Q: What does HSE06 ΔSCF on r2SCAN+rVV10 geometries give for a surface Hf atom (bonded to 7 O, and to O of the adsorbate; 3.3 Å below the adsorbate-free surface's top heavy atom) beside reacted MeSO3H (split into CH3O3S (on Hf) and H (on O)) on a-HfO2 (6.7 OH/nm²) (coverage 0.84 per nm²) (remark: its lab check passed, but had no case like this; one small patch, and a learned potential made the glass; other products may be lower; less sure for a transition metal in a compound)?
A: The Hf 4f7/2 chemical shift referenced to the substrate's own Hf 4f7/2 line is 0.43 eV.